Calculated properties

reaction H2O* + O* → 2 OH* on Al-terminated θ-CuAl2(001); rev-vdW-DF2; d(O–H) at the transition state for the bond being cleaved: 0.99 Å; forming H-O bond distance at the TS: 1.93 Å; absolute value of the transition-state imaginary frequency, frozen slab: 12 cm⁻¹; net Bader charge of the adsorbate at the transition state: -1.81 e; ZPE difference between transition state and initial state: 0.02 eV
rutile TiO2 with 3 Zr for Ti in 8 formula units, one quasi-random cell, stress-free, space group Cm, the ideal rutile cell's axes a ≤ b, single domain at 0 K and fixed strain; r²SCAN+rVV10 with PBEsol's Born charges and ε∞ (remark: this method missed its lab check; the cell is polar, so this may be a frozen ferroelectric's response; undoped rutile TiO2 comes out much too soft); secant permittivity along c between ±1 MV/cm: 90.5; ΔPc at 1 MV/cm: 7.92 μC/cm²; energy storage density at 1 MV/cm along c: 3.94 J/cm³
polar orthorhombic (Pca21) ZrO2 with Ce on 6.25% of the cation sites, epitaxially strained to the (001) plane of the polar phase at +1% biaxial strain, in its own lowest-energy orientation, single Zr30Ce2O64 SQS; DFT (r2SCAN) (remark: not checked against measurements); calculated band gap (counting any defect levels): 2.31 eV
CH3F/(2×2)-O/Ru(0001) with a quarter monolayer of hcp-site O, coverage 0.99 × 10¹⁴ cm⁻², molecular state; rev-vdW-DF2; length of the shortest adsorbate-to-surface F-Ru bond: 2.39 Å
HfCl4 on the (100)-(2×1) face of diamond with one H per dimer atom, coverage 0.99 × 10¹⁴ cm⁻², molecular state; rev-vdW-DF2//r²SCAN+rVV10 (remark: not checked against measurements); E_ads (negative for stable adsorption): -0.33 eV
pristine Mo(110), surface Mo atom (bonded to 10 Mo, and to W and Cl of the adsorbate; level with the adsorbate-free surface's top heavy atom; one of 3 alike) beside the adsorbed product of the step WCl4* → WCl3* + Cl* (earlier: WCl5 dissociates at its bond to Cl), θ = 0.89 nm⁻²; r²SCAN ΔSCF on r²SCAN+rVV10 geometries (remark: its lab check passed, but had no case like this; the product may have lower forms); Mo 3d5/2 BE (vs. EF, one-point calibration to experiment): 227.65 eV; Mo 3d5/2 chemical shift referenced to the substrate's own Mo 3d5/2 line: -0.25 eV; ΔBE_initial(Mo 3d5/2) vs. substrate peak: -0.19 eV; final-state (screening) contribution to the Mo 3d5/2 binding energy shift from the substrate line: -0.06 eV
reaction Ir(MeCp)* → Ir(cyclo[C(CH2)CHCHCHCH])* + H* on Ir(111); harmonic transition-state theory on RPBE//rev-vdW-DF2 (remark: the barrier may be too low, as DFT didn't follow the whole path); lg(k_fwd/s⁻¹) at 200 °C: 1.9; lg(k_fwd/s⁻¹) at 300 °C: 3.7; lg(k_fwd/s⁻¹) at 400 °C: 5.0; log10 of the site-normalized backward rate constant in s⁻¹ at unit coverages, 300 °C: 8.0
Al-doped Si3Ge (P-4m2, 1.5×10²¹ cm⁻³, 4.17% of Si sites substituted), ordered alloy, periodic array of neutral dopants, site beside 2 Si and 2 Ge, at the undoped r2SCAN lattice, site symmetry mm2, no spin-orbit coupling; LAK on r²SCAN geometries (remark: not checked against measurements; another form is close in energy, and other methods may prefer it); Fermi level position below the valence band maximum: 0.379 eV; distance of the Fermi level below the bottom of the conduction band: 1.208 eV
non-crystalline ZrO2 layer over a non-crystalline Al2O3 underlayer, Al atom (bonded to 5 O at 1.79 to 2.04 Å; 1.7 Å from the defect's centre; 2.0 Å into the amorphous Al2O3 from the interface) at an O vacancy (charge +2; 0.3 Å into the amorphous Al2O3 from the interface) in a stack; PBEsol ΔSCF on HSE06 geometries (remark: atoms' shifts narrowly missed their lab check; one small model of the interface; includes a wider rearrangement of the stack; atoms move off their sites; the defect has rebonded away from its first site; the frozen core made Al's shifts 12% off in test molecules; not converged with the cell's size); Al 2p binding energy shift relative to the average inside the defect-free amorphous Al2O3: 0.42 eV; initial-state contribution to the Al 2p core-level shift relative to the mean line position inside defect-free amorphous Al2O3: 0.60 eV
a shorted capacitor of polar (Pca21) Hf0.5Zr0.5O2 (001) between Mo(110) electrodes, 8 cation planes thick, ordered alloy, bcc Mo strained to fit the film, abrupt single-domain model, polarization counted from cubic fluorite, with W in place of all the outermost cations and 1 O added for each outermost cation at its top interface, polarized away from the top interface; PBEsol on r²SCAN+rVV10 geometries (remark: not checked against measurements; the film became distorted at an interface); top-contact Schottky barrier for electrons minus that of the stoichiometric contact: 0.54 eV
HfO2 film on the GaN(0001) substrate, O atom (bonded to 1 Ga at 1.83 Å and 1 Hf at 1.94 Å with an angle of 161°; 1.0 Å into the amorphous HfO2 from the interface at the Ga face (0001) of GaN) in a stack; hybrid DFT (HSE06) (remark: one small model of the interface); IAO partial charge on O in the ground state: -0.77 e
4H-silicon carbide in P63mc, hexagonal, beryllium incorporated on the carbon sublattice (Be_{C}), 4H, C(k) site, q = -2, defect concentration 1×10²⁰ cm⁻³, free-carrier scattering neglected, directionally averaged; HSE06 (partly with r²SCAN force constants) + T-matrix and Boltzmann transport (remark: the same calculation in r2SCAN missed its lab check on dopants that give free carriers; the defect's scattering is probably a little low; the change in the bonds probably reaches beyond the atoms calculated); relative lowering of the 300 K lattice thermal conductivity: 38 %; added lattice thermal resistivity Δ(1/κL) at room temperature: 1.3 m K/kW